TiWGe in P-62m by optB88-vdW -> near-Fermi-level density of states (DOS, window half-width ≈ 0.2 eV) 0.872 states/eV per atom